Formula, Symmetry, System, Method, Remark, Emission peak if radiative (electron capture at charge +1) [eV]
rutile MgF2, "P4_2/mnm, no. 136", Cl_F defect, r2SCAN with HSE06 band edges, such peaks were too low in GaN, 6.32